r2SCAN with HSE06 band edges run on rhombohedral LaOF, V_F defect, in the growth environment that most promotes this defect finished: formation energy (charge 0, Fermi level at VBM) = 0.34 eV
r2SCAN with HSE06 band edges run on AlVO4 (P-1), V on Al's site, site 2i at 0.25 0.8 0.09, in the growth that favours it most finished: formation energy (charge +2, Fermi level at VBM) = -4.01 eV, formation energy (charge +1, Fermi level at VBM) = -2.44 eV, formation energy (charge 0, Fermi level at VBM) = 0.12 eV, formation energy (charge -1, Fermi level at VBM) = 3.77 eV
r2SCAN with HSE06 band edges run on normal spinel Mg₂TiO₄, Nb_Ti defect, in the growth environment that most promotes this defect finished: formation energy (charge +1, Fermi level at VBM) = -3.84 eV, formation energy (charge 0, Fermi level at VBM) = 1.30 eV, formation energy (charge -1, Fermi level at VBM) = 7.16 eV
r2SCAN with HSE06 band edges run on SrTiO₃ (P4mm), Nb_Ti defect, in the growth environment that most promotes this defect (remark: further charges may be stable; By its imaginary polar vibration the perfect crystal would distort at 0 K, and these numbers are for the undistorted form) finished: formation energy (charge +1, Fermi level at VBM) = -3.17 eV, formation energy (charge 0, Fermi level at VBM) = 0.18 eV
r2SCAN with HSE06 band edges run on In2S3 (I41/amd), Fe on In's site, site 16h at 0 0.02 0.67, in the growth that favours it most finished: formation energy (charge -1, Fermi level at VBM) = 2.21 eV
r2SCAN with HSE06 band edges run on Ba₄Nb₂TeO₁₂ (R3m), Nb_Te defect, in the growth environment that most promotes this defect finished: formation energy (charge -1, Fermi level at VBM) = 2.27 eV
r2SCAN with HSE06 band edges run on beta-SnB₄O₇, Bᵢ defect, in the growth environment that most promotes this defect (remark: further charges may be stable) finished: formation energy (charge +3, Fermi level at VBM) = -2.55 eV, formation energy (charge +2, Fermi level at VBM) = 0.45 eV, formation energy (charge +1, Fermi level at VBM) = 3.90 eV
r2SCAN with HSE06 band edges run on Ba₄Ga₂O₇ (P2₁/c), Cl_O defect, 4e (0.01, 0.66, 0.18), under optimal growth conditions for forming this defect finished: formation energy (charge +1, Fermi level at VBM) = -1.77 eV
r2SCAN with HSE06 band edges run on Ag₂GeO₃ (P2₁2₁2₁), F_O defect, lattice site 4a (0.15 0.92 0.96), host decomposition products as atomic reservoirs finished: formation energy (charge +1, Fermi level at VBM) = 0.11 eV
r2SCAN with HSE06 band edges run on YAlF6 (Fm-3m), interstitial F, in the growth that favours it most finished: formation energy (charge +1, Fermi level at VBM) = 0.91 eV
r2SCAN with HSE06 band edges run on Ba₂HfTiO₆ (P4mm), La_Ba defect, in the growth environment that most promotes this defect (remark: further charges may be stable) finished: formation energy (charge +1, Fermi level at VBM) = -2.87 eV
r2SCAN with HSE06 band edges run on Tb₂Ti₂O₅S₂ (I4/mmm), F_S defect, in the growth environment that most promotes this defect (remark: further charges may be stable) finished: formation energy (charge 0, Fermi level at VBM) = 0.61 eV
r2SCAN with HSE06 band edges run on W2O3(PO4)2 (Pnma), Ta on W's site, site 4c at 0.2 0.25 0.6, in the growth that favours it most finished: formation energy (charge +2, Fermi level at VBM) = -0.06 eV, formation energy (charge 0, Fermi level at VBM) = 2.36 eV, formation energy (charge -1, Fermi level at VBM) = 4.03 eV
r2SCAN with HSE06 band edges run on Mg₃V₂O₈ (R3̄m), v_O defect, 18h site at (0.15, 0.85, 0.58), under the most favorable growth conditions for the defect (remark: further charges may be stable) finished: formation energy (charge +2, Fermi level at VBM) = -3.48 eV, formation energy (charge +1, Fermi level at VBM) = -1.03 eV
r2SCAN with HSE06 band edges run on K₂TiO₃ (Cmcm), Nb_Ti defect, in the growth environment that most promotes this defect (remark: further charges may be stable) finished: formation energy (charge +1, Fermi level at VBM) = -3.51 eV, formation energy (charge 0, Fermi level at VBM) = 0.65 eV
r2SCAN with HSE06 band edges run on PbTi₂O₆ (C2/m), Nb_Ti defect, atomic chemical potentials pinned by the products of host decomposition (remark: further charges may be stable) finished: formation energy (charge +1, Fermi level at VBM) = -1.75 eV, formation energy (charge 0, Fermi level at VBM) = 0.47 eV